formula  case  functional  atomic f spin population ρ_f (PAW sphere) [electrons]
Si-I  nearest-neighbor Pt_Si–Sb_Si pair, charge 0, spin 1/2, about Cs symmetry, nucleus: Sb with 3 Si at 2.52 to 2.53 Å and 1 Pt at 2.55 Å, part of the defect, 2.55 Å from the atom with the most spin  HSE06  0.001